When the Re-Ga compound Re5Ga (Cmmm, No. 65) ((100) in-plane biaxial strain of +1.5%) is calculated with r2SCAN, the longest Re–X distance (X = first-shell neighbor) is 2.824 Å and the strain perpendicular to the (100) plane is -1.647 %.